ordered InAl0.5Ga0.5O3 (R3, rhombohedral) by PBE (remark: doubtful: it includes the strain energy of another functional's geometry) -> ΔE_mix vs. R3c InGaO3 and R3c InAlO3 3.211 meV atom⁻¹